First-principles data

We ran transition-state theory on optB88-vdW//r2SCAN+rVV10 on (diisopropylamino)silane adsorbed on a full inhibitor layer of butanethiol (bound by BuSH → C4H9S* + ½ H2; 6.1 per nm²) on bare Cu(111) surface (1.48 nm² periodic slab, gas held at 10 Pa) (remark: not checked against measurements; with estimated vibrations) and found that its log10 θ_eq of the intact molecule at 250 °C, neglecting reactions is -9.2.

We ran r2SCAN on a free-standing [100] nanowire (d = 0.45 nm) of platinum silicide [No. 62] (Pt3Si3 per period, 6 atoms in total) (remark: not checked against measurements; partly reconstructed from the ideal cut) and found that its energy ΔE above the bulk crystalline phase (T = 0 K) is 1.443 eV/atom and its excess energy normalized by the nominal surface area at 0 K is 1.73 J/m^2.

When the reaction Al* + 3 F* + 2 Zn(C2H5)2(g) → Al vacancy + AlF(C2H5)2(g) + 2 ZnF(C2H5)(g) at a top Al atom (originally bonded to 5 F) on α-AlF3(01-12) at the pentacoordinated surface site (1.92 nm² surface cell) is calculated with HSE06-D3(BJ)//r2SCAN+rVV10 (remark: r2SCAN+rVV10 missed its lab check on which materials etch), the overall energy of reaction per atom etched is 6.54 eV.

When Rh(CH2CHCHCH2)Cp adsorbed on Rh(111) is calculated with rev-vdW-DF2 (remark: this method missed its lab check; some starts fell apart, so it may be short-lived), the formation energy (against Rh(CH2CHCHCH2)Cp(g)) is -2.83 eV and the E_f [reference phases: Rh(s), CH4(g), H2(g)] is 8.06 eV.

When LuZnSn2 [No. 129] (crystal structure from r2SCAN) is calculated with r2SCAN + Boltzmann transport with a constant mean free path (remark: this method missed its lab check), the ordinary R_H at 295 K (H ∥ a, low-field limit, negative if electron-like) is 3.03 ×10⁻¹⁰ m³/C, the normal Hall coefficient at 295 K in a weak magnetic field parallel to c (negative for n-type conduction) is 2.10 ×10⁻¹⁰ m³/C and the low-field ordinary Hall constant at 295 K, averaged over field directions (positive if hole-like) is 2.72 ×10⁻¹⁰ m³/C.

We ran r2SCAN+rVV10 on a freestanding ZrO2 membrane with (011) faces and 8 cation layers, derived from the polar oIII polymorph (Pca2_1) (bulk P along [001], NH-substituted surfaces (3 O replaced per 38 Å² on each)) (remark: not checked against measurements; it may have no barrier to the lower form; only metastable) and found that its mean bond length of N bound to 4 cations (inside the film) is 2.17 Å and its mean Bader charge of N bound to 4 cations (inside the film) is -1.69 e.

When an O atom (bonded to 3 In and 1 Zn at 2.11 to 2.42 Å) in amorphous In-Ga-Zn oxide (In:Ga:Zn = 4:1:1) (defect-free, quenched sample 4) is calculated with HSE06 on r2SCAN geometries (remark: such values missed their lab check; a learned potential made the glass), the nuclear quadrupole coupling constant C_Q of ¹⁷O is 4.85 MHz.

We ran HSE06 on the Σ5 (210)[001] symmetric tilt grain boundary in diamond-cubic Si (remark: not checked against measurements) and found that its work of separation, W_sep is 2.96 J/m^2.